First-principles data

Hf3 O8 Sn1 (space group No. 215), at 10 GPa by LDA -> lattice constant a 4.973 Å, density 10.56 g/cm³, mean distance to the nearest neighbour 2.024 Å, shortest distance from O to its first shell of neighbours 1.954 Å, longest distance from O to its first shell of neighbours 2.073 Å, change in volume -3.559 %